Simulation summary

With r2SCAN meta-GGA, we obtain for BaSrMgWO6 [F-43m] a formation energy per atom of -3.0 eV/atom.
Calculations on nickel(II) hydroxide [R-3m, No. 166] with r2SCAN+rVV10 yield a formation energy per atom of -1.1 eV/atom. Measurements on Ni(OH)2 (P-3m1) find a formation enthalpy of -529.7 kJ/mol, or -1.098 eV/atom (298 K).
With r2SCAN meta-GGA, we obtain for dilithium molybdate [C2/c, No. 15] a formation energy per atom of -2.3 eV/atom. Experimentally, Li2MoO4 (R-3) has a formation enthalpy of -363.36 kcal/mol (298 K).
Calculations on SrCd4O5 [I4/m] with HSE06 hybrid DFT yield a formation energy per atom of -1.4 eV/atom.
Calculations on Mg1 O4 Pr2 [Pbam, No. 55] with r2SCAN meta-GGA yield a formation energy per atom of -3.3 eV/atom.
With r2SCAN meta-GGA, we obtain for LaYNb2O8 [I-4] a formation energy per atom of -3.4 eV/atom.
With r2SCAN+U, we obtain for K4V2O7 [C2/m] a formation energy per atom of -2.3 eV/atom.
With r2SCAN meta-GGA, we obtain for Hg1 Pd1 Pt2 [R-3m, No. 166] (spin polarisation off) a formation energy per atom of 0.0 eV/atom.